DFT results

Crystal; Space group; System; Functional; Remark; Result
4H-SiC; P63mc; B on C's site next to Be on Si's site, 4H polytype, charge 0, spin 1/2, on the hexagonal site of Si and the quasi-cubic site of C, about Cs symmetry, nucleus: B with 3 Si at 1.93 to 1.96 Å, part of the defect and with the most spin; r²SCAN on HSE06 geometries; "this charge is never the stable one; probably depends on the cell's size"; "quadrupole coupling eQVzz/h of ¹¹B 5.14 MHz; net spin on the atom (in its Voronoi cell) 0.118 electrons"
BN; F-43m, no. 216; boron-on-nitrogen antisite defect, charge +1, spin 1/2, about Cs symmetry, nucleus: B with 3 B at 1.60 to 1.73 Å, part of the defect and with the most spin; DD-PBE0 on HSE06 geometries; "the ground state is unsure; the sign means little, as η is near 1"; quadrupole coupling eQVzz/h of ¹¹B -5.74 MHz